DFT results

r²SCAN+rVV10 predicts that Pb4SeS3 (Cmmm) has a heat of formation of -0.67 eV/atom.
r2SCAN predicts that the hafnium cobalt boride HfCoB4 (Cmmm) has a heat of formation of -0.61 eV/atom.